Calculated properties

thermal ALD Ru (surface: Ru(101̄1), pulse order: RuCp2, O₃, H₂), doses: 10 Pa for 2 s then 100 Pa for 10 s then 100 Pa for 10 s, with 5 s purges; a mean-field microkinetic model on rev-vdW-DF2 (worse than guessing on published processes) (remark: this model missed its lab check; the model has no sink for the precursor's carbon, so any that stays limits growth; self-limited growth); net growth per cycle (GPC) of Ru at 200 °C 1.0 atoms/nm²; net growth per cycle (GPC) of Ru at 300 °C 1.8 atoms/nm²; net growth per cycle (GPC) of Ru at 400 °C 1.9 atoms/nm²